Relaxed structures from a DFT study of a Si vacancy near the interface of HfO2/SiO2 on Si(110)

They can include metastable forms and reference structures, such as a clean host or a free molecule. Learned potentials proposed many of the starting structures, and made any amorphous part.

A periodic cell (H4Hf34O130Si121, charge +3, net moment 1 μB), relaxed in r2SCAN:
289
Lattice="10.8885 0 0 0 11.549 0 -0.6497 0.8591 35.8661" pbc="T T T"
Si 2.389 5.831 0.155
Si 8.001 5.984 0.281
Si 1.149 7.905 0.32
Si 6.671 7.963 0.278
Si 2.551 9.848 0.257
Si 6.729 3.942 0.377
Si 7.872 10.022 0.354
Si 6.455 0.373 0.537
Si 2.552 2.117 0.462
Si 1.06 3.929 0.528
Si 8.092 2.024 0.551
Si 1.211 0.188 0.673
Si 3.901 5.947 2.092
Si 5.283 7.895 2.209
Si 5.325 4.034 2.306
Si 9.31 5.978 2.282
Si 10.71 7.907 2.296
Si 3.85 9.796 2.257
Si 9.323 9.858 2.291
Si 5.155 0.191 2.425
Si 3.876 2.153 2.394
Si 9.426 2.076 2.457
Si 10.672 4.039 2.454
Si 10.773 0.15 2.641
Si 2.559 5.976 4.106
Si 6.657 4.046 4.244
Si 7.983 5.979 4.224
Si 1.159 7.885 4.227
Si 6.602 7.902 4.178
Si 2.526 9.79 4.237
Si 7.999 9.811 4.233
Si 6.625 0.172 4.258
Si 2.489 2.137 4.298
Si 7.997 2.079 4.301
Si 1.179 4.086 4.315
Si 1.204 0.173 4.598
Si 3.943 2.112 6.121
Si 5.278 4.072 6.149
Si 3.878 5.971 6.077
Si 5.254 7.86 6.107
Si 3.906 9.82 6.14
Si 5.281 0.176 6.176
Si 10.692 4.054 6.217
Si 9.327 5.979 6.151
Si 10.709 7.88 6.157
Si 9.337 9.806 6.209
Si 9.355 2.108 6.255
Si 10.708 0.162 6.617
Si 6.562 7.861 8.034
Si 7.95 2.141 8.122
Si 2.773 2.423 8.094
Si 6.603 4.065 8.077
Si 2.598 5.964 8.07
Si 7.97 5.971 8.056
Si 1.178 7.89 8.073
Si 2.643 9.688 8.095
Si 7.915 9.763 8.075
Si 6.622 11.74 8.09
Si 1.145 4.073 8.154
Si -0.155 11.697 9.413
Si 9.392 5.988 9.918
Si 5.222 7.86 9.945
Si 9.354 9.832 9.917
Si 9.415 2.083 9.957
Si 5.305 4.048 10.02
Si -0.162 7.905 9.986
Si 5.271 11.738 10.002
Si 3.91 2.125 10.09
Si 10.7 4.051 10.098
Si 3.881 5.93 10.054
Si 3.89 9.834 10.068
Si 1.079 11.716 11.496
Si 6.715 7.901 11.74
Si 2.308 2.142 11.818
Si 6.872 4.014 11.798
Si 8.086 5.995 11.816
Si 8.134 2.025 11.948
Si 1.219 7.868 11.887
Si 8.066 9.84 11.917
Si 6.661 11.767 11.888
Si 2.515 5.924 12.002
Si 2.493 9.842 11.974
Si 0.997 4.067 12.148
Si 5.366 4.033 13.508
Si 5.148 0.43 13.649
Si 3.761 2.311 13.579
Si -0.134 11.724 13.552
Si 5.42 7.989 13.653
Si 4.055 5.999 13.79
Si 9.255 5.995 13.833
Si -0.077 7.763 13.811
Si 9.506 9.694 13.829
Si 4.081 9.91 13.769
Si 9.21 1.892 14.091
Si 10.429 3.981 14.176
O 1.233 0.379 14.495
H 5.775 0.826 14.915
H 8.257 6.198 14.918
O 6.42 8.346 14.879
O 3.235 2.782 15.083
O 5.601 3.91 15.158
O 0.844 7.771 15.186
O 8.238 1.44 15.34
O 3.506 5.451 15.253
O 8.772 9.367 15.259
O 3.905 9.571 15.364
O 0.256 4.237 15.639
Si 4.08 4.003 15.847
Si 7.285 9.241 15.928
O 6.829 10.8 16.029
Si 1.282 11.579 16.087
O 0.47 10.182 16.173
Si 0.901 8.664 16.543
Si 7.618 0.568 16.616
O 2.755 11.377 16.705
O 0.558 1.17 16.908
Si 3.447 9.918 16.878
Si -0.124 4.5 17.201
O 2.377 8.734 17.192
O 9.406 5.38 17.328
O 7.172 8.491 17.316
O 4.033 3.892 17.412
O 6.544 1.421 17.489
O -0.123 8.142 17.636
O 8.807 11.616 17.579
O 10.437 3.139 17.99
O 1.074 5.272 17.956
O 4.506 9.97 18.083
Si 0.513 1.901 18.346
O 7.049 5.903 18.589
Si 8.635 5.76 18.688
O 1.956 2.299 18.969
Si 6.514 1.816 19.088
O 8.986 7.334 19.135
Hf 6.848 7.936 19.189
Si 10.467 8.036 19.212
O 7.301 3.187 19.299
Hf 3.656 3.72 19.369
Hf 9.117 11.141 19.483
O -0.08 0.968 19.559
Si 1.266 5.574 19.571
O 4.776 7.933 19.638
O 5.006 2.06 19.723
Si 4.228 9.509 19.651
O 2.851 5.593 19.802
O 7.715 9.633 19.835
O 7.268 0.623 19.931
O 0.618 7.03 19.91
O 10.375 9.465 19.958
O 8.994 4.987 20.062
O 2.732 9.826 20.115
O 0.579 4.406 20.438
O 5.028 4.787 20.493
Hf 7.003 4.549 20.721
O 5.242 10.153 20.723
O 6.716 6.729 20.981
Hf 1.616 1.446 21.06
O 2.995 2.958 21.12
Hf 4.496 6.655 21.42
O 9.038 11.312 21.508
Hf 6.921 10.781 21.6
O 3.185 12.036 21.781
Hf 10.108 4.672 21.91
Hf 4.594 2.112 21.99
O 6.403 3.059 22.04
O 3.091 7.975 21.999
O 0.724 11.202 21.974
O 9.563 7.448 22.061
Hf 2.498 10 22.144
Hf 10.006 9.441 22.218
O 8.088 5.038 22.515
O 7.798 9.21 22.544
O 5.671 12.019 22.623
O 9.46 2.884 22.665
O 1.028 2.159 22.809
O 3.414 5.583 22.782
Hf 7.754 7.134 22.801
O 0.954 8.79 22.944
O 0.536 5.552 22.978
O 5.618 7.41 23.081
Hf 10.144 0.889 23.234
Hf 1.788 6.986 23.454
O 3.767 2.899 23.71
Hf 7.591 2.925 23.744
O 3.806 10.025 23.748
O 8.245 0.994 23.891
O 9.774 10.488 23.876
O 5.998 4.699 24.428
Hf 4.03 4.847 24.528
Hf 4.902 8.497 24.616
O 6.317 10.128 24.62
Hf 4.998 11.684 24.581
Hf 1.917 2.297 24.735
O 8.351 6.785 24.748
O 6.061 1.893 24.794
O 3.348 7.122 24.823
O 0.198 1.145 25.006
O 3.153 0.78 25.254
O 2.093 4.281 25.263
O 0.688 6.821 25.361
Hf 8.3 10.547 25.428
O 7.98 3.536 25.636
Hf 7.171 5.463 26.001
O 5.873 7.089 25.992
O 9.786 9.276 26.039
Hf 9.813 7.383 26.128
O 8.872 12.05 26.5
O 3.902 5.42 26.645
O 4.526 9.242 26.593
O 5.302 11.812 26.64
Hf 6.479 2.353 26.742
Hf 1.758 5.682 26.797
O 1.607 2.05 26.879
O 7.393 9.802 27.076
Hf -0.099 12.067 27.057
O 4.425 2.563 27.189
O 8.595 6.158 27.325
Hf 3.269 0.8 27.402
O 6.245 4.292 27.386
O 1.749 10.843 27.375
Hf 4.467 7.342 27.457
O 0.149 4.673 27.568
O 2.455 7.554 27.607
Hf 5.746 10.202 27.912
O -0.116 7.425 27.998
Hf 1.133 9.054 28.267
Hf 4.411 4.185 28.405
O -0.411 1.748 28.505
O 6.837 1.692 28.545
O 2.471 4.563 28.468
O -0.479 10.47 28.514
Hf 1.051 3.05 28.684
Hf 9.779 5.679 28.965
O 4.912 6.063 29.032
O 5.343 8.513 28.95
O 4.311 11.438 29.014
O 2.645 1.836 29.26
O 8.266 4.622 29.734
O 8.053 11.315 29.667
Si 9.512 10.647 29.857
Si 7.322 1.179 29.983
O 0.207 4.335 30.137
O 1.745 8.998 30.091
O 4.686 3.297 30.318
O 9.191 9.177 30.349
Hf 4.113 1.14 30.574
Hf 5.351 7.228 30.631
O 8.356 2.192 30.684
O 9.756 6.737 30.658
O 6.036 0.926 30.928
O -0.482 11.46 30.94
Si 8.178 3.754 31.084
O 7.221 7.519 31.056
Si 8.781 7.887 31.195
O 3.992 8.405 31.413
Si 2.4 8.515 31.5
O 0.437 2.314 31.677
Si 0.055 3.898 31.7
Si 5.193 4.059 31.701
O 4.813 5.602 31.723
O 6.79 3.916 31.899
O 1.776 7.073 31.924
O 9.398 4.098 32.13
Si -0.209 0.902 32.159
O 3.288 11.812 32.151
O 1.103 4.661 32.679
O 1.996 9.529 32.698
O 4.424 3.12 32.827
O 8.994 8.316 32.757
O 9.32 1.14 33.01
Si 2.281 11.05 33.146
Si 1.29 6.198 33.165
O 0.856 11.81 33.194
O -0.156 6.624 33.745
Si 9.57 7.67 34.08
Si 4.33 3.052 34.432
Si 8.928 1.126 34.547
O 2.287 6.391 34.479
O 2.753 10.959 34.736
O 2.786 3.043 34.943
O 8.409 6.879 34.904
O 8.075 11.325 34.885
O 5.009 1.688 35.025
O 8.134 2.488 34.968
O 5.077 4.39 35.003
H 5.111 8.808 34.962
O 10.21 8.831 35.035
H -0.552 4.589 35.277
O -0.642 1.121 35.464

A periodic cell (H4Hf34O130Si121, charge +4), relaxed in r2SCAN:
289
Lattice="10.8885 0 0 0 11.549 0 -0.6497 0.8591 35.8661" pbc="T T T"
Si 2.394 5.821 0.147
Si 2.562 9.845 0.249
Si 8.006 5.977 0.28
Si 1.136 7.91 0.319
Si 6.659 7.959 0.273
Si 2.549 2.115 0.449
Si 6.716 3.938 0.379
Si 7.873 10.015 0.353
Si 6.44 0.375 0.532
Si 8.096 2.016 0.545
Si 1.04 3.927 0.516
Si 1.196 0.184 0.673
Si 3.892 5.945 2.093
Si 5.281 7.887 2.208
Si 5.322 4.027 2.31
Si 9.303 5.977 2.286
Si 10.709 7.902 2.301
Si 3.841 9.795 2.259
Si 9.318 9.858 2.292
Si 5.154 0.185 2.428
Si 3.863 2.151 2.389
Si 9.419 2.074 2.458
Si 10.673 4.034 2.454
Si 10.774 0.144 2.648
Si 2.555 5.973 4.108
Si 6.653 4.043 4.248
Si 7.979 5.975 4.228
Si 1.154 7.883 4.233
Si 6.596 7.901 4.18
Si 2.522 9.786 4.24
Si 7.997 9.807 4.236
Si 6.622 0.17 4.261
Si 2.486 2.132 4.301
Si 7.995 2.076 4.304
Si 1.176 4.084 4.317
Si 1.2 0.172 4.607
Si 3.942 2.109 6.123
Si 3.874 5.969 6.079
Si 5.248 7.858 6.107
Si 3.903 9.819 6.143
Si 5.279 0.174 6.179
Si 5.273 4.069 6.153
Si 10.687 4.051 6.218
Si 9.323 5.977 6.155
Si 10.703 7.878 6.161
Si 9.333 9.804 6.212
Si 9.352 2.106 6.258
Si 10.704 0.159 6.628
Si 6.557 7.859 8.034
Si 7.946 2.14 8.125
Si 2.769 2.418 8.096
Si 6.599 4.064 8.082
Si 2.592 5.962 8.07
Si 7.967 5.97 8.06
Si 1.176 7.89 8.074
Si 2.637 9.693 8.096
Si 7.91 9.76 8.076
Si 6.621 11.738 8.095
Si 1.141 4.07 8.155
Si -0.162 11.694 9.404
Si 9.389 5.989 9.923
Si 5.215 7.86 9.944
Si 9.348 9.832 9.917
Si 9.409 2.084 9.961
Si 5.3 4.049 10.023
Si -0.164 7.905 9.986
Si 5.268 11.736 10.006
Si 3.911 2.124 10.09
Si 10.698 4.048 10.101
Si 3.874 5.931 10.053
Si 3.887 9.834 10.067
Si 1.069 11.713 11.489
Si 6.71 7.906 11.736
Si 2.303 2.133 11.812
Si 6.868 4.023 11.8
Si 8.089 6 11.825
Si 1.21 7.874 11.892
Si 8.068 9.839 11.921
Si 6.66 11.771 11.893
Si 8.136 2.026 11.955
Si 2.505 5.917 12
Si 2.495 9.839 11.976
Si 0.99 4.064 12.155
Si 5.365 4.019 13.509
Si 3.742 2.311 13.583
Si -0.131 11.727 13.551
Si 5.161 0.432 13.662
Si 5.427 7.978 13.656
Si 4.028 6.008 13.794
Si 9.25 5.995 13.844
Si -0.074 7.758 13.823
Si 9.502 9.697 13.836
Si 4.073 9.918 13.783
Si 9.2 1.897 14.098
Si 10.435 3.979 14.187
O 1.233 0.394 14.487
H 5.758 0.887 14.925
H 8.25 6.185 14.93
O 6.429 8.347 14.867
O 3.229 2.784 15.083
O 5.591 3.924 15.153
O 3.49 5.446 15.248
O 0.851 7.771 15.187
O 8.228 1.443 15.336
O 8.774 9.362 15.261
O 3.917 9.557 15.368
O 0.262 4.242 15.64
Si 4.072 4.005 15.856
Si 7.283 9.244 15.933
O 6.825 10.805 15.997
O 0.478 10.184 16.149
Si 1.287 11.585 16.082
Si 0.902 8.67 16.547
Si 7.611 0.564 16.619
O 2.767 11.379 16.679
O 0.563 1.173 16.903
Si 3.452 9.92 16.886
Si -0.123 4.504 17.207
O 2.377 8.741 17.193
O 9.407 5.38 17.321
O 7.161 8.497 17.314
O 4.03 3.892 17.414
O 6.535 1.415 17.485
O -0.131 8.155 17.63
O 8.803 11.603 17.566
O 10.439 3.137 17.982
O 1.077 5.279 17.951
O 4.509 9.979 18.086
Si 0.516 1.901 18.347
O 7.048 5.91 18.575
Si 8.632 5.761 18.683
O 1.957 2.298 18.967
Si 6.509 1.816 19.088
O 8.986 7.335 19.128
Hf 6.846 7.934 19.199
Si 10.464 8.04 19.211
O 7.294 3.189 19.287
Hf 3.655 3.722 19.382
Hf 9.114 11.14 19.484
O -0.082 0.964 19.552
Si 1.269 5.582 19.569
O 4.775 7.936 19.634
O 5.002 2.058 19.721
Si 4.23 9.511 19.658
O 2.854 5.598 19.799
O 7.716 9.634 19.829
O 7.267 0.623 19.925
O 0.624 7.04 19.899
O 10.375 9.469 19.954
O 8.991 4.985 20.054
O 2.735 9.833 20.115
O 0.578 4.413 20.429
O 5.029 4.787 20.495
Hf 7.004 4.545 20.721
O 5.248 10.151 20.727
O 6.72 6.728 20.975
Hf 1.616 1.439 21.063
O 2.994 2.957 21.122
Hf 4.496 6.656 21.425
O 9.038 11.313 21.504
Hf 6.925 10.783 21.607
O 3.188 12.035 21.785
Hf 10.109 4.673 21.907
Hf 4.595 2.112 21.997
O 6.406 3.057 22.035
O 3.092 7.976 21.997
O 0.725 11.201 21.973
O 9.567 7.448 22.054
Hf 2.501 9.999 22.149
Hf 10.01 9.441 22.217
O 8.091 5.039 22.509
O 7.801 9.208 22.538
O 5.673 12.02 22.624
O 9.462 2.884 22.662
O 1.03 2.158 22.808
O 3.416 5.582 22.78
Hf 7.759 7.134 22.8
O 0.956 8.789 22.945
O 0.538 5.551 22.975
O 5.623 7.409 23.077
Hf 10.146 0.89 23.237
Hf 1.789 6.985 23.456
O 3.77 2.9 23.71
Hf 7.593 2.925 23.743
O 3.811 10.024 23.749
O 8.247 0.995 23.889
O 9.772 10.488 23.873
O 6.003 4.7 24.423
Hf 4.036 4.85 24.528
Hf 4.908 8.496 24.616
O 6.323 10.126 24.618
Hf 5.004 11.683 24.584
Hf 1.921 2.298 24.735
O 8.357 6.791 24.746
O 6.063 1.894 24.793
O 3.353 7.119 24.821
O 0.2 1.145 25.007
O 3.158 0.78 25.253
O 2.098 4.283 25.262
O 0.692 6.822 25.36
Hf 8.305 10.546 25.432
O 7.986 3.537 25.634
Hf 7.178 5.463 25.998
O 5.878 7.088 25.989
O 9.799 9.283 26.043
Hf 9.818 7.388 26.128
O 8.873 12.052 26.502
O 3.907 5.42 26.645
O 4.532 9.241 26.591
O 5.31 11.811 26.64
Hf 6.488 2.353 26.741
Hf 1.762 5.683 26.796
O 1.612 2.05 26.877
O 7.4 9.796 27.078
Hf -0.096 12.065 27.057
O 4.431 2.561 27.188
O 8.601 6.159 27.323
Hf 3.274 0.8 27.399
O 6.25 4.293 27.382
O 1.754 10.843 27.375
Hf 4.473 7.341 27.455
O 0.153 4.673 27.568
O 2.461 7.554 27.607
Hf 5.751 10.2 27.909
O -0.111 7.426 27.999
Hf 1.141 9.055 28.263
Hf 4.415 4.185 28.398
O -0.403 1.744 28.509
O 6.841 1.697 28.548
O 2.476 4.565 28.467
O -0.473 10.467 28.516
Hf 1.056 3.05 28.677
Hf 9.784 5.68 28.959
O 4.918 6.062 29.032
O 5.344 8.514 28.952
O 4.317 11.437 29.014
O 2.651 1.838 29.259
O 8.271 4.628 29.738
O 8.065 11.323 29.671
Si 9.519 10.649 29.857
Si 7.328 1.183 29.984
O 0.212 4.331 30.139
O 1.753 9.004 30.092
O 4.693 3.298 30.314
O 9.19 9.183 30.36
Hf 4.121 1.141 30.565
Hf 5.356 7.23 30.626
O 8.362 2.196 30.69
O 9.767 6.738 30.659
O 6.043 0.929 30.931
O -0.469 11.457 30.941
Si 8.182 3.759 31.084
O 7.226 7.512 31.057
Si 8.785 7.884 31.188
O 3.999 8.404 31.421
Si 2.407 8.521 31.497
O 0.445 2.315 31.693
Si 0.057 3.898 31.698
Si 5.2 4.064 31.692
O 4.813 5.604 31.726
O 6.794 3.92 31.903
O 1.777 7.082 31.928
O 9.403 4.1 32.135
Si -0.2 0.901 32.157
O 3.291 11.823 32.154
O 1.104 4.663 32.684
O 2.005 9.531 32.703
O 4.427 3.124 32.822
O 8.995 8.307 32.758
O 9.323 1.132 33.008
Si 2.284 11.055 33.139
Si 1.295 6.199 33.159
O 0.856 11.81 33.206
O -0.142 6.627 33.769
Si 9.571 7.664 34.076
Si 4.325 3.052 34.419
Si 8.92 1.12 34.536
O 2.297 6.387 34.48
O 2.76 10.966 34.738
O 2.78 3.043 34.936
O 8.412 6.871 34.909
O 8.049 11.329 34.878
O 5 1.689 35.026
O 8.133 2.487 34.964
O 5.069 4.383 35.011
H 5.102 8.798 34.955
O 10.196 8.828 35.044
H -0.573 4.573 35.269
O 10.223 1.094 35.477

A periodic cell (H4Hf34O130Si121, charge -2), relaxed in r2SCAN:
289
Lattice="10.8885 0 0 0 11.549 0 -0.6497 0.8591 35.8661" pbc="T T T"
Si 2.426 5.845 0.209
Si 8.033 5.996 0.304
Si 1.201 7.905 0.346
Si 6.728 7.971 0.288
Si 2.566 9.864 0.277
Si 6.773 3.955 0.365
Si 7.926 10.034 0.359
Si 6.515 0.373 0.538
Si 8.116 2.048 0.542
Si 2.6 2.134 0.499
Si 1.244 0.222 0.585
Si 1.116 3.942 0.57
Si 3.957 5.945 2.119
Si 5.324 7.899 2.213
Si 3.914 9.791 2.236
Si 5.394 4.041 2.312
Si 9.328 5.991 2.311
Si 10.737 7.915 2.306
Si 9.337 9.851 2.291
Si 5.206 0.203 2.419
Si 9.442 2.103 2.447
Si 3.945 2.172 2.404
Si 10.769 0.177 2.473
Si 10.698 4.064 2.479
Si 2.599 5.987 4.144
Si 1.204 7.902 4.238
Si 6.567 7.924 4.236
Si 2.598 9.806 4.205
Si 7.995 9.802 4.235
Si 1.256 0.169 4.321
Si 6.661 0.184 4.273
Si 2.562 2.144 4.308
Si 6.71 4.04 4.284
Si 1.224 4.078 4.335
Si 7.987 6.007 4.259
Si 8.074 2.069 4.351
Si 3.921 6.03 6.132
Si 9.389 9.788 6.143
Si 5.266 0.214 6.154
Si 3.945 2.165 6.214
Si 5.293 4.087 6.162
Si 9.378 5.947 6.159
Si 10.74 7.858 6.183
Si 5.158 8.028 6.162
Si 9.538 1.977 6.267
Si 10.752 4.013 6.265
Si 3.72 9.985 6.279
Si 0.097 11.527 6.344
Si 7.976 5.997 8.045
Si 6.578 7.926 8.03
Si 1.855 10.705 8.038
Si 6.635 0.195 8.072
Si 2.532 1.896 8.081
Si 8.06 2.083 8.11
Si 1.298 3.999 8.143
Si 6.685 4.034 8.066
Si 2.531 6.071 8.065
Si 1.246 8.172 8.059
Si 7.997 9.806 8.072
Si 0.06 11.533 9.687
Si 9.57 1.976 9.934
Si 9.43 5.966 9.894
Si -0.135 7.891 9.942
Si 5.129 8.019 9.892
Si 3.699 10.001 9.894
Si 3.905 2.172 9.978
Si -0.137 4.022 10.029
Si 5.321 4.055 9.992
Si 3.923 5.986 9.992
Si 9.386 9.807 9.991
Si 5.255 11.773 9.987
Si 6.643 7.915 11.709
Si 1.113 11.725 11.726
Si 2.383 2.16 11.823
Si 6.904 3.997 11.768
Si 8.063 6.018 11.758
Si 6.694 11.779 11.839
Si 8.204 2.019 11.905
Si 1.261 7.881 11.855
Si 8.024 9.82 11.923
Si 2.561 5.945 11.964
Si 2.535 9.867 11.972
Si 1.048 4.066 12.097
Si 5.416 4.061 13.507
Si 5.177 0.432 13.592
Si 3.843 2.326 13.576
Si 5.383 8 13.648
Si 4.106 9.921 13.731
Si -0.128 11.705 13.679
Si 4.104 5.982 13.764
Si 9.275 6.011 13.768
Si -0.064 7.789 13.755
Si 9.485 9.683 13.813
Si 9.241 1.896 14.083
Si 10.448 3.999 14.109
O 1.236 11.818 14.677
H 5.851 0.707 14.868
H 8.308 6.217 14.887
O 6.372 8.314 14.942
O 3.308 2.758 15.131
O 5.664 3.928 15.198
O 0.831 7.823 15.188
O 3.539 5.459 15.275
O 8.773 9.34 15.291
O 8.251 1.479 15.394
O 3.907 9.74 15.391
O 0.251 4.246 15.645
Si 4.133 4.014 15.813
Si 7.283 9.219 15.899
O 6.847 10.773 16.126
Si 1.242 11.531 16.245
O 0.408 10.159 16.461
Si 7.609 0.586 16.593
Si 0.924 8.627 16.568
Si 3.45 9.925 16.893
O 0.497 1.165 17.002
O 2.68 11.355 16.96
Si -0.126 4.508 17.172
O 2.424 8.688 17.191
O 7.188 8.483 17.338
O 4.065 3.921 17.424
O 9.412 5.402 17.359
O 6.527 1.414 17.517
O 8.773 11.665 17.646
O -0.03 7.994 17.693
O 10.411 3.185 18.04
O 1.067 5.244 18.006
O 4.529 9.936 18.115
Si 0.467 1.939 18.386
Si 8.646 5.761 18.706
O 7.052 5.877 18.651
O 1.929 2.324 19.005
Si 6.51 1.8 19.091
Hf 6.848 7.942 19.149
O 8.976 7.338 19.17
Si 10.484 8 19.235
O 7.308 3.162 19.345
Hf 3.645 3.715 19.314
Hf 9.119 11.141 19.479
O -0.112 1.025 19.64
Si 1.247 5.54 19.607
O 5 2.059 19.742
O 4.766 7.903 19.662
Si 4.214 9.48 19.651
O 2.835 5.582 19.851
O 7.701 9.627 19.879
O 7.251 0.615 19.971
O 0.571 6.973 20.012
O 10.374 9.442 19.971
O 8.998 4.994 20.094
O 2.715 9.79 20.124
O 0.581 4.36 20.491
O 5.017 4.775 20.492
Hf 6.994 4.555 20.716
O 5.204 10.117 20.764
O 6.688 6.718 21.016
Hf 1.606 1.484 21.059
O 2.993 2.966 21.134
Hf 4.481 6.632 21.396
O 9.03 11.296 21.532
Hf 6.903 10.762 21.588
O 3.17 12.035 21.77
Hf 10.092 4.67 21.922
Hf 4.587 2.109 21.959
O 3.082 7.963 22.018
O 0.719 11.206 21.988
O 6.385 3.064 22.058
O 9.537 7.444 22.093
Hf 2.482 10.003 22.126
Hf 9.983 9.433 22.22
O 8.067 5.024 22.535
O 7.788 9.213 22.596
O 5.654 12.013 22.621
O 9.445 2.877 22.678
O 1.013 2.166 22.827
O 3.395 5.575 22.797
Hf 7.72 7.127 22.805
O 0.938 8.785 22.938
O 0.515 5.555 22.998
O 5.595 7.407 23.104
Hf 10.136 0.879 23.218
Hf 1.78 6.986 23.447
O 3.752 2.886 23.722
Hf 7.578 2.918 23.74
O 3.777 10.028 23.752
O 8.233 0.983 23.892
O 9.789 10.493 23.887
O 5.971 4.689 24.444
Hf 4.004 4.826 24.527
Hf 4.867 8.499 24.614
O 6.279 10.133 24.622
Hf 4.966 11.687 24.568
Hf 1.901 2.291 24.74
O 6.047 1.883 24.789
O 8.326 6.736 24.751
O 3.32 7.134 24.835
O 0.183 1.143 25.007
O 3.124 0.768 25.258
O 2.069 4.274 25.267
O 0.677 6.81 25.363
Hf 8.273 10.547 25.394
O 7.953 3.529 25.642
Hf 7.142 5.456 26.01
O 5.857 7.091 25.997
O 9.708 9.223 25.997
Hf 9.79 7.343 26.12
O 8.869 12.03 26.483
O 3.882 5.416 26.644
O 4.5 9.245 26.6
O 5.268 11.816 26.634
Hf 6.437 2.352 26.734
Hf 1.741 5.673 26.801
O 1.59 2.049 26.887
Hf -0.111 12.069 27.048
O 7.363 9.83 27.056
O 4.392 2.573 27.178
O 8.57 6.143 27.329
Hf 3.25 0.799 27.414
O 6.221 4.284 27.399
O 1.732 10.84 27.38
Hf 4.45 7.342 27.458
O 0.135 4.669 27.566
O 2.436 7.546 27.607
Hf 5.727 10.206 27.919
O -0.137 7.421 27.985
Hf 1.108 9.041 28.27
Hf 4.391 4.18 28.427
O 6.803 1.673 28.521
O -0.443 1.76 28.479
O 2.452 4.551 28.472
O 10.371 10.45 28.469
Hf 1.027 3.043 28.716
O 5.359 8.5 28.933
Hf 9.761 5.677 28.984
O 4.889 6.061 29.025
O 4.294 11.442 29.013
O 2.626 1.831 29.263
O 8.01 11.297 29.618
O 8.246 4.62 29.726
Si 9.475 10.635 29.821
Si 7.298 1.167 29.961
O 0.188 4.357 30.128
O 1.714 8.958 30.078
O 4.674 3.295 30.315
O 9.154 9.168 30.314
Hf 4.098 1.142 30.604
O 8.338 2.19 30.625
O 9.733 6.752 30.64
Hf 5.346 7.21 30.644
O 6.025 0.911 30.914
O -0.519 11.479 30.857
Si 8.167 3.74 31.075
O 7.212 7.52 31.058
Si 8.772 7.902 31.222
O 3.977 8.399 31.353
Si 2.381 8.471 31.497
O 0.41 2.306 31.584
Si 0.052 3.895 31.702
Si 5.179 4.036 31.73
O 4.816 5.585 31.706
O 6.78 3.897 31.876
O 1.801 7.015 31.895
Si -0.244 0.895 32.114
O 9.389 4.084 32.104
O 3.287 11.746 32.104
O 1.116 4.639 32.653
O 1.982 9.494 32.665
O 4.416 3.085 32.818
O 9.005 8.345 32.754
O 9.279 1.129 32.932
Si 2.271 11.013 33.142
O 0.857 11.777 33.062
Si 1.289 6.182 33.185
O -0.196 6.603 33.617
Si 9.596 7.677 34.093
Si 8.989 1.154 34.527
Si 4.361 3.051 34.467
O 2.269 6.408 34.466
O 2.742 10.948 34.689
O 8.179 2.498 34.942
O 2.815 3.064 34.933
O 5.132 4.406 34.939
O 8.434 6.893 34.886
O 8.207 11.33 34.906
O 5.054 1.683 34.996
O -0.577 8.821 34.978
H 5.173 8.801 34.961
O -0.456 1.244 35.203
H -0.462 4.634 35.279
